Simulation summary

Zr diffusion along the Σ3 (111)[1-10] symmetric tilt grain boundary in fcc Al
functional: RPBE
remark: the same calculation in r2SCAN missed its lab check
Em of the substitutional Zr–Al vacancy pair along [1-10]: 1.29 eV
Em of the substitutional Zr–Al vacancy pair along [11-2]: 1.29 eV